Simulation summary

We ran r²SCAN+SOC on MoIr2Al in P4/mmm and found that its volume per atom is 14.1 Å³/atom. We ran r²SCAN+rVV10 on Sc substituting for In in La6In2CO in Fm-3m (1 in 8) and found that its density of electronic states g(E) within roughly 0.4 eV on either side of the Fermi level is 0.653 states/eV per atom. When a neutral Zn vacancy in a sheet of ZnBr2 (36-atom cell, Zn-rich) is calculated with HSE06 (remark: doubtful: it includes the strain energy of another functional's geometry), the formation energy is 4.66 eV. We ran HSE06 on arsenic incorporated on the sulfur sublattice in a sheet of SnSSe (substituted fraction x = 1/12) and found that its IP is 6.61 eV.